Computed values

K2InF5 [P4/mmm] was studied in PBEsol, where its volume equals 19.7 Å³/atom.

Ca<sub>2</sub>GeSe<sub>4</sub> [#40] (constrained to the Sr<sub>2</sub>GeSe<sub>4</sub> lattice) was studied in DSH, where its computed minimum direct band gap equals 3.249 eV.

Within HSE06, LaAuSe<sub>2</sub> [#58] (-4.5% biaxial strain parallel to (010)) is found to have a longest La–X distance (X = first-shell neighbor) of 3.073 Å and a perpendicular strain ε<sub>⊥</sub> along the (010) normal of 5.900 %.

Within HSE06, Ba<sub>3</sub>PtO<sub>4</sub> [#139] (+1% biaxial strain parallel to (001)) is found to have a lowest optical-branch frequency at the BZ center (negative for an imaginary mode) of 29.31 cm-1.